La4IrRh3Au2 (Cm, no. 8) by r2SCAN → formation energy from the elements -0.79 eV atom⁻¹
Zr2TiSe6 (P-31m, no. 162) by rVV10 → formation energy from the elements -1.22 eV atom⁻¹